DFT results

| Formula | Symmetry | Case | Method | Remark | Result |
|---|---|---|---|---|---|
| Ge vacancy near the SiO₂/Si₀.₅Ge₀.₅(001) interface (Si₀.₅Ge₀.₅ strained to Si) | - | at a depth of 3.7 Å in the Si₀.₅Ge₀.₅ from interface 1, with 1 Ge + 3 Si as nearest neighbors | HISS | one site in one model; one charge is only metastable; the same calculation in HSE06 missed its lab check | thermodynamic charge transition level ε(-1/-2) referenced to the Si₀.₅Ge₀.₅ valence band maximum 1.05 eV |
| CaF2 | Fm-3m | K on Ca's site | HSE06 | - | d_min(K–F), q = +1 2.50 Å; off-centre displacement of the K atom at charge +1 0.08 Å; d_min(K–F), q = 0 2.51 Å; off-centre displacement of the K atom at charge 0 0.05 Å |
| *CH₃CH₂I → *C₂H₅ + *I on Ru(0001) predosed with chlorine to 5.9 atoms nm⁻² | - | simulation cell of 1.02 nm² in the surface plane | harmonic transition-state theory on rev-vdW-DF2 | this method missed its lab check on clean surfaces' barriers | log10 k_fwd (s⁻¹) at 200 °C 2.4; log10 k_fwd (s⁻¹) at 300 °C 4.2; log10 k_fwd (s⁻¹) at 400 °C 5.5; log10(k_rev/s⁻¹) at 300 °C, per site at unit coverages -3.3 |
| amorphous In-Zn oxide (In:Zn = 1:2) | - | O atom (bonded to 2 In and 2 Zn; 2.61 Å from the defect) at interstitial H (charge -1; as H on metal; nearest metals Zn at 1.6 Å, In at 2.2 Å, Zn at 2.4 Å, In at 3.1 Å and Zn at 3.1 Å) | HSE06 on r2SCAN geometries | such values missed their lab check; a learned potential made the glass; usually not the lowest form at this charge | ¹⁷O quadrupolar coupling constant C_Q -3.14 MHz |